DFT results

transition-state theory on optB88-vdW//r²SCAN+rVV10 predicts that the reaction [C4H9S]* + Ru(EtCp)2 → EtCp* + [C4H9S]Ru(EtCp) (Ru(EtCp)2 = bis(ethylcyclopentadienyl)ruthenium) at a full inhibitor layer of butanethiol (bound by BuSH → C4H9S* + ½ H2; 5.9 per nm²) on bare Cu(100) (1.01 nm² cell, gas at 10 Pa) (remark: not checked against measurements; a surface atom is drawn up, over an unknown barrier; an inhibitor lifts off the surface, over an unknown barrier; crowded by its periodic images; from a constrained structure, not a true saddle; with estimated vibrations) has a log k (base 10, k in s⁻¹) for the surface reaction from the adsorbed state at 250 °C of -28.5.
transition-state theory on rev-vdW-DF2//r²SCAN+rVV10 (no better than guessing on published processes) predicts that the initial uptake of MoOCl4 with no inhibitor on Si(110), with one H on each top Si atom versus amorphous SiO2 with 4.1 OH per nm² (precursor at 10 Pa) (remark: this method missed its lab check on sticking probabilities; first steps on ideal surfaces, not a film's selectivity; one patch of a glass that a learned potential made; the limits are for a further step that takes 1 s or no time; the slab has a lower form; this approach missed its lab check on selectivity; uptake on H-terminated Si(110) may be too low) has a lower limit of log10 of the uptake rate on Si(110) terminated with H divided by that on SiO₂ at 250 °C of -8.8, a lower limit of log10 of the uptake rate on Si(110) terminated with H divided by that on SiO₂ at 400 °C of -6.1, a lower limit of log10 of the uptake rate on Si(110) terminated with H divided by that on SiO₂ at 550 °C of -4.4, an upper limit of log₁₀ of R(H:Si(110))/R(SiO₂) at T = 250 °C of -5.4, an upper limit of log₁₀ of R(H:Si(110))/R(SiO₂) at T = 400 °C of -3.5 and an upper limit of log₁₀ of R(H:Si(110))/R(SiO₂) at T = 550 °C of -2.2.
ωB97M-V//r²SCAN+rVV10 gives the reaction [C8H18O3P]* + Ru(tmm)(CO)3 → [C8H18O3P]Ru(tmm)(CO)2* + CO (Ru(tmm)(CO)3 = tricarbonyl(trimethylenemethane)ruthenium) at a full inhibitor layer of octylphosphonic acid (bound by OctPO3H2 + OH* → PC8H18O3* + H2O; 4.1 per nm²), less one molecule per cell, on amorphous SiO₂ with 4.1 OH/nm² (cell footprint 1.45 nm²) (remark: not checked against measurements; one patch of a glass that a learned potential made; the reference layer relaxed to a lower form; the slab has a lower form) a reaction energy from the separated reactants to the adsorbed products of 1.25 eV.
transition-state theory on rev-vdW-DF2//r²SCAN+rVV10 predicts that tris(tert-butoxy)(hydroxy)silane adsorbed on a full inhibitor layer of butanethiol (bound by BuSH → C4H9S* + ½ H2; 5.7 per nm²) on Ru(0001) (clean surface) (surface cell area 1.57 nm², p = 10 Pa) (remark: not checked against measurements; with estimated vibrations) has a log10(equilibrium coverage) of the molecularly adsorbed species at 250 °C, as a fraction of sites and with reactions neglected of -10.5.
rev-vdW-DF2//r²SCAN+rVV10 gives the reaction [C6H5N]H* + Ru(EtCp)2 → [C6H5N]Ru(EtCp)* + EtCpH (Ru(EtCp)2 = bis(ethylcyclopentadienyl)ruthenium) at a full inhibitor layer of aniline (bound by aniline → C6H6N* + ½ H2; 3.0 per nm²), less one molecule per cell, on Rh(111) (clean surface) (cell footprint 0.99 nm²) (remark: not checked against measurements; an unconfirmed saddle; its electronic state is in doubt; r2SCAN+rVV10's magnetism here may be an artefact) a ΔE_TS (vs. separated reactants) of 1.42 eV and an activation barrier from the adsorbed state of 2.36 eV.
r²SCAN+rVV10 gives the reaction Zr(NMe2)4 → Zr(NMe2)3* + NMe2* (Zr(NMe2)4 = tetrakis(dimethylamido)zirconium) at a full inhibitor layer of aniline (bound by aniline → C6H6N* + ½ H2; 2.7 per nm²) on bare W(110) (1.48 nm² cell) (remark: an unconfirmed saddle) a Bader net atomic charge of the reacting Zr at the saddle point of 2.34 e and a Bader net atomic charge of the reacting N at the saddle point of -1.17 e.
optB88-vdW//r²SCAN+rVV10 predicts that an inhibitor layer of dichlorodimethylsilane (bound by SiMe2Cl2 + H* → SiC2H6Cl* + HCl) on amorphous HfO₂ with 6.7 OH/nm² (cell footprint 1.19 nm²) (remark: r2SCAN+rVV10 missed its lab check on layers' densities and losses; one patch of a glass that a learned potential made) has a θ_sat, until sites run out or further molecules gain over 1.1 eV less than the first of 3.3 molecules per nm².
rev-vdW-DF2//r²SCAN+rVV10 gives tricarbonyl(2,3-dimethylbutadiene)ruthenium adsorbed on Si(100)-(2×1) surface with one OH and one H per dimer and all OH groups aligned on one side of the row (cell footprint 1.18 nm²) (remark: not checked against measurements) a ΔE_ads for the molecularly adsorbed state (negative = stable) of -0.63 eV.
transition-state theory on optB88-vdW//r²SCAN+rVV10 gives tetrakis(dimethylamido)hafnium adsorbed on a full inhibitor layer of butylphosphonic acid (bound by BuPO3H2 + OH* → PC4H10O3* + H2O; 1.4 per nm²) on native oxide of tungsten, modeled as amorphous WO₃ with 4.1 OH per nm² (cell footprint 1.46 nm²) (remark: not checked against measurements; one patch of a glass that a learned potential made; with estimated vibrations) an Arrhenius E_a for molecular desorption at 250 °C of 1.42 eV, a base-10 logarithm of the rate constant for desorption of the intact molecule in s⁻¹ at 150 °C of 5.7, a base-10 logarithm of the rate constant for desorption of the intact molecule in s⁻¹ at 250 °C of 8.9 and a base-10 logarithm of the rate constant for desorption of the intact molecule in s⁻¹ at 350 °C of 11.1.
transition-state theory on r²SCAN+rVV10 gives the reaction Mo(CO)6 → Mo(CO)5* + CO* at a full inhibitor layer of octylphosphonic acid (bound by OctPO3H2 → PC8H18O3* + ½ H2; 5.0 per nm²), less one molecule per cell, on pristine (100) surface of TiN (surface cell area 1.78 nm², p = 10 Pa) (remark: not checked against measurements; a surface atom is drawn up, over an unknown barrier; from a constrained structure, not a true saddle; its electronic state is in doubt; with estimated vibrations) a log₁₀ of the Arrhenius prefactor for the surface reaction starting from the adsorbed state, in s⁻¹, at 250 °C of 10.6 and a log k (base 10, k in s⁻¹) for the surface reaction from the adsorbed state at 250 °C of -56.1.
optB88-vdW//r²SCAN+rVV10 gives the reaction Ru(acac)2(CO)2 → C12H13O6Ru* + H* (by C-H scission; Ru(acac)2(CO)2 = bis(acetylacetonato)dicarbonylruthenium) on Co(0001) (clean surface) (cell footprint 1.47 nm²) (remark: r2SCAN+rVV10 missed its lab check on barriers; a higher saddle may lie on the way; an unconfirmed saddle; crowded by its periodic images; the adsorbed molecule has a nearly broken bond) an activation barrier from the adsorbed state of 0.35 eV.
transition-state theory on rev-vdW-DF2//r²SCAN+rVV10 gives the reaction Ru(acac)3 → C15H20O6Ru* + H* (by C-H scission; Ru(acac)3 = tris(acetylacetonato)ruthenium) on Pt(111) (clean surface) (surface cell area 1.67 nm², p = 10 Pa) (remark: this method missed its lab check on sticking probabilities; its electronic state is in doubt; the adsorbed molecule has a nearly broken bond) an Arrhenius activation energy for reaction from the adsorbed state (250 °C) of 1.12 eV and a log k (base 10, k in s⁻¹) for the surface reaction from the adsorbed state at 250 °C of 1.0.
rev-vdW-DF2//r²SCAN+rVV10 predicts that the reaction O-[C3H9Si]* + Hf(NMe2)4 → O-Hf(NMe2)3* + [C3H9Si]NMe2 (Hf(NMe2)4 = tetrakis(dimethylamido)hafnium) at a full inhibitor layer of (dimethylamino)trimethylsilane (bound by SiMe3(NMe2) + H* → SiC3H9* + C2H7N; 2.8 per nm²), less one molecule per cell, on model of the native oxide film on cobalt, wurtzite CoO(0001) with bridging OH at a surface density of 5.7 nm⁻² (cell footprint 1.40 nm²) (remark: not checked against measurements; this method nearly closes the oxide's gap) has a ΔE_TS (vs. separated reactants) of 0.50 eV, an activation barrier from the adsorbed state of 0.70 eV, a reaction energy from the separated reactants to the adsorbed products of -0.08 eV and a reaction energy from the separated reactants to the separated products of -0.77 eV.
HSE06-D3(BJ)//r²SCAN+rVV10 predicts that the reaction O-H* + MoO2Cl2 → O-MoOCl2(OH)* on Si₀.₅Ge₀.₅(100) surface with each dimer's Si bearing OH and its Ge bearing H, on alternate sides of the dimer row (cell footprint 1.22 nm²) (remark: not checked against measurements; its electronic state is in doubt; one random arrangement of the alloy) has a reaction energy from the separated reactants to the adsorbed products of -0.90 eV.
r²SCAN+rVV10 gives the reaction [O]* + MoO2Cl2 → Cl* + [O]MoO2Cl* at a full inhibitor layer of acetic acid (bound by AcOH → C2H3O* + O* + ½ H2; 3.9 per nm²) on Mo(110) (clean surface) (cell footprint 1.54 nm²) (remark: not checked against measurements; what leaves is a radical) a reaction energy from the separated reactants to the separated products of 3.75 eV.
rev-vdW-DF2//r²SCAN+rVV10 gives the reaction [C5H7O2]* + Ru(EtCp)2 → EtCp* + [C5H7O2]Ru(EtCp)* (Ru(EtCp)2 = bis(ethylcyclopentadienyl)ruthenium) at a full inhibitor layer of acetylacetone (enol) (bound by Hacac + OH* → C5H7O2* + H2O; 2.5 per nm²), less one molecule per cell, on non-crystalline RuO₂ skin on Ru(0001) carrying 3.8 OH groups per nm² (native oxide of ruthenium, modelled) (cell footprint 1.57 nm²) (remark: not checked against measurements; from a constrained structure, not a true saddle; its electronic state is in doubt; one patch of a glass that a learned potential made) a ΔE_TS (vs. separated reactants) of 2.67 eV and an activation barrier from the adsorbed state of 3.78 eV.
transition-state theory on HSE06-D3(BJ)//r²SCAN+rVV10 predicts that the reaction Ru(EtCp)2 → C14H17Ru* + H* (by C-H scission, and then H2O leaves to the gas; Ru(EtCp)2 = bis(ethylcyclopentadienyl)ruthenium) at a full inhibitor layer of 3-hexyne (bound by hexyne + H* → C6H11*; 2.7 per nm²), less one molecule per cell, on a-MoO₃ surface (4.1 OH nm⁻²) representing the native oxide of molybdenum (surface cell area 1.46 nm², p = 10 Pa) (remark: not checked against measurements; one patch of a glass that a learned potential made; with estimated vibrations) has an E_a for desorption of the gaseous product (Arrhenius, 250 °C) of 0.64 eV and a log10 of the desorption rate constant of the gaseous product in s⁻¹ at 250 °C of 6.4.